Computed values

We ran HSE06 ΔSCF on r2SCAN+rVV10 geometries on hydroxylated α-Al2O3(1-102), with 4.1 terminal OH and 4.1 bridging OH per nm² (remark: its calibration, in a metal, may not carry over) and found that its Al 2p3/2 binding energy (interior line, about 6 Å deep, referenced to the vacuum level, calibrated to one measured line) is 78.89 eV.